{"formula": "diamond cubic Si", "sg": "Fd-3m", "case": "Ga on Si's site next to Se on Si's site, charge 0, spin 1/2, about C3v symmetry, nucleus: Si with 4 Si at 2.36 Å, 4.49 Å from the atom with the most spin, mean of 3 alike", "xc": "DD-PBE0 on HSE06 geometries", "remark": "probably depends on the cell's size; the isotropic part lacks core polarization", "A_iso(²⁹Si) [MHz]": -10.8, "axial component b of the ²⁹Si hyperfine tensor (A∥ = a + 2b) [MHz]": 0.06}
{"formula": "4H-carborundum", "sg": "P63mc", "case": "Si-on-C antisite complexed with F in an interstitial position, 4H polytype, charge 0, spin 1/2, on the hexagonal site of C, about Cs symmetry, nucleus: Si with 3 C at 1.84 to 1.86 Å and 1 Si at 2.24 Å, 2.24 Å from the atom with the most spin", "xc": "HSE", "remark": "this charge is never the stable one; the isotropic part lacks core polarization", "A_iso(²⁹Si) [MHz]": -96.6, "axial component b of the ²⁹Si hyperfine tensor (A∥ = a + 2b) [MHz]": -37.7}